Formula; Case; Functional; Remark; Result
amorphous In-Ga-Zn oxide (In:Ga:Zn = 10:1:1); In atom (bonded to 5 O at 2.06 to 2.21 Å) (the 2nd highest in coupling of 3 such), defect-free, quenched sample 1; r2SCAN with semicore states; "such values missed their lab check, which had only other elements; a learned potential made the glass"; ¹¹⁵In C_Q -190 MHz
amorphous In-Ga-Zn oxide (In:Ga:Zn = 1:1:2); In atom (bonded to 6 O at 2.10 to 2.28 Å), defect-free, quenched sample 3; HSE06 on r2SCAN geometries; "such values missed their lab check, which had only other elements; a learned potential made the glass"; ¹¹⁵In C_Q -135 MHz
amorphous phase of InGaZnO4 (3 K/ps quench); "In atom (bonded to 5 O; to 6 O without the defect; 3.53 Å from the defect) at interstitial H (charge +1; as a hydroxyl; nearest metals Zn at 2.5 Å, In at 2.6 Å, Ga at 2.9 Å, Zn at 2.9 Å and Zn at 3.1 Å)"; HSE06 on r2SCAN geometries; "such values missed their lab check, which had only other elements; a learned potential made the glass; includes a lasting rearrangement of the glass"; ¹¹⁵In C_Q 363 MHz
amorphous mixed oxide of indium, gallium and zinc in the atomic proportions 3:1:2; In atom (bonded to 6 O at 2.10 to 2.59 Å), pristine, quenched model 1; r²SCAN; "such values missed their lab check, which had only other elements; a learned potential made the glass"; "¹¹⁵In C_Q -250 MHz; electric-field-gradient (EFG) asymmetry η 0.85"
amorphous InGaO_x (In/Ga = 3/1); "In atom (bonded to 5 O; to 6 O without the defect; 3.61 Å from the defect) at interstitial H (charge -1; as H on metal; nearest metals In at 1.8 Å, In at 2.0 Å, Ga at 2.4 Å, In at 2.9 Å and In at 3.5 Å)"; LAK on r2SCAN geometries; "such values missed their lab check, which had only other elements; a learned potential made the glass; usually not the lowest form at this charge; includes a lasting rearrangement of the glass"; ¹¹⁵In C_Q -226 MHz
amorphous In-Zn oxide (In:Zn = 1:1); "In atom (bonded to 5 O and 1 H; to 6 O without the defect; 1.86 Å from the defect) at an O vacancy holding two H (charge 0; as two H on metals; the missing O was bonded to 3 In and 1 Zn; nearest metals Zn at 1.9 Å, In at 2.1 Å, In at 2.2 Å, In at 2.7 Å and Zn at 3.2 Å)"; r²SCAN; "such values missed their lab check, which had only other elements; a learned potential made the glass"; "¹¹⁵In C_Q 210 MHz; electric-field-gradient (EFG) asymmetry η 0.85"
amorphous In-Ga-Zn oxide (In:Ga:Zn = 4:1:1); "In atom (bonded to 5 O and 1 H; to 6 O without the defect; 2.07 Å from the defect) at an O vacancy holding two H (charge +2; as one H on metal and a hydroxyl; the missing O was bonded to 3 In and 1 Zn; nearest metals Zn at 1.9 Å, In at 2.1 Å, In at 2.2 Å, In at 2.4 Å and In at 3.6 Å)"; r²SCAN; "such values missed their lab check, which had only other elements; a learned potential made the glass"; "¹¹⁵In C_Q 108 MHz; electric-field-gradient (EFG) asymmetry η 0.65"
amorphous mixed oxide of indium, gallium and zinc in the atomic proportions 5:1:6; "In atom (bonded to 4 O; 3.77 Å from the defect) at interstitial H (charge +1; as a hydroxyl; nearest metals In at 2.5 Å, In at 2.7 Å, In at 2.7 Å, Zn at 2.8 Å and Zn at 3.0 Å)"; LAK on r2SCAN geometries; "such values missed their lab check, which had only other elements; a learned potential made the glass"; ¹¹⁵In C_Q 302 MHz